DFT results

| Compound | Symmetry | Theory | Density [g/cm³] | Energy above competing phases [meV/atom] | Cohesive energy [eV/atom] | States at Fermi level [per eV per atom] |
|---|---|---|---|---|---|---|
| ScVSi | Pnma | PBE | 4.15 | 65 | 5.27 | 1.09 |